Simulation summary

| Crystal | Space group | Method | Reflectivity for light of wavelength 450 nm [%] | Reflectivity for light of wavelength 550 nm [%] | Reflectivity for light of wavelength 633 nm [%] | Reflectivity for light of wavelength 650 nm [%] |
|---|---|---|---|---|---|---|
| WIr$_3$ | Pmmn | r2SCAN | 62 | 61 | 60 | 60 |
| LuIr$_3$B$_2$ | P6/mmm | r2SCAN | 46 | 56 | 54 | 53 |
| Pd$_{12}$P$_5$ | I4/m | r2SCAN | 48 | 50 | 53 | 53 |
| Ba$_4$LaTa$_3$O$_{12}$ | Im-3m | r2SCAN | 9 | 4 | 2 | 4 |
| BaAl$_2$Si$_2$ | Pnma | r2SCAN | 55 | 54 | 51 | 50 |
| HfRu$_6$Ga$_5$ | Cmmm | r2SCAN | 44 | 41 | 35 | 34 |
| YPd$_2$Ga$_5$ | Immm | r2SCAN | 63 | 63 | 61 | 61 |
| ScNiAl$_5$ | P4/mmm | r2SCAN | 53 | 57 | 55 | 54 |
| Zr$_2$RuGa$_8$ | P4/mmm | r2SCAN | 54 | 50 | 54 | 54 |
| Ni$_8$Si$_2$As | C2/m | r2SCAN | 47 | 53 | 56 | 56 |
| Ba4CaMg5 | P4/mmm | r2SCAN | 53 | 56 | 51 | 50 |
| VW | Imma | r2SCAN | 57 | 55 | 58 | 59 |
| Ir$_6$Zn$_5$Sn | Immm | r2SCAN | 46 | 46 | 43 | 43 |
| Ag3S2 | Fdd2 | r2SCAN | 21 | 23 | 34 | 34 |
| V$_5$Mo$_2$Ir | I4/mmm | r2SCAN | 55 | 59 | 63 | 62 |
| La$_3$Pd$_2$B$_2$N$_3$ | I4/mmm | r2SCAN | 26 | 21 | 25 | 27 |
| Sc3PdAuIn3 | P-6 | r2SCAN | 47 | 54 | 57 | 58 |
| Ni6CuAl | P4/mmm | r2SCAN | 62 | 64 | 65 | 66 |
| C14 HoOs$_2$ | - | r2SCAN | 57 | 62 | 63 | 63 |
| AgCuIn$_2$Se$_4$ | I-42m | r²SCAN+rVV10 | 24 | 24 | 27 | 28 |
| Nb11W5 | Pm-3m | r2SCAN | 55 | 56 | 57 | 58 |
| TiNiPt$_2$ | I4/mmm | r2SCAN | 70 | 61 | 56 | 56 |
| LaAu$_2$ | P6/mmm | r2SCAN | 48 | 47 | 64 | 67 |
| La$_2$IrIn | P4/mmm | r2SCAN | 51 | 51 | 56 | 58 |
| Pt$_3$Zn$_3$Ga | R-3m | r2SCAN | 45 | 59 | 70 | 71 |
| Sr$_2$Rh$_3$IrGe$_4$ | P-4m2 | r2SCAN | 44 | 41 | 45 | 47 |
| LiTi3N4 | Cmmm | r2SCAN | 40 | 35 | 31 | 30 |
| Hf$_4$PdC$_3$ | R-3m | r2SCAN | 43 | 46 | 51 | 52 |
| Zr2PtIn | P4/mmm | r2SCAN | 46 | 47 | 48 | 48 |
| CaY$_3$Mg$_4$ | P4/mmm | r2SCAN | 51 | 52 | 53 | 53 |
| Sc$_2$HfRh$_9$ | P4/mmm | r2SCAN | 48 | 69 | 74 | 75 |
| RhPdZnIn | F-43m | r2SCAN | 41 | 52 | 56 | 55 |